Computed values

| crystal | symmetry | system | observed | functional | result |
|---|---|---|---|---|---|
| FeTiO3F | P21 | - | - | r2SCAN+U | computed band gap 2.58 eV |
| rhombohedral HfCu₂O₄ | R-3m, no. 166 | - | - | r2SCAN | volume 12.7 Å³/atom |
| trigonal UCr₂O₆ | P-31m, no. 162 | - | - | r2SCAN | net magnetic moment 0.00 μB/atom |
| monoclinic ZrScSrN₃ | C2/c, no. 15 | - | - | r2SCAN | computed band gap 1.65 eV |
| LaInSe3 | P4mm | - | LaInSe3 (hexagonal): density = 5.78 g/cm³ (directly measured density, not X-ray) | r2SCAN+rVV10 | density 6.31 g/cm³; energy above competing phases 114 meV/atom; cohesive energy 4.41 eV/atom; states at Fermi level 0.04 per eV per atom |
| monoclinic HfZnO₃ | P2₁, no. 4 | - | - | r2SCAN | computed band gap 1.73 eV |
| LaGaAl | P6/mmm | (0001) surface | - | r2SCAN | surface energy 1.27 J/m2 |
| tetragonal Ru₂InO₆ | P4₂/mnm, no. 136 | j: 1.0, double counting: following, bands: r2scan, kelvin: 600 | - | r2SCAN+DMFT at 600 K with J = 1 eV | magnetic ions' share of the states at the poorer edge of the gap by DMFT, taken as 0 if there is no gap or a wide band sets it 0.00 % |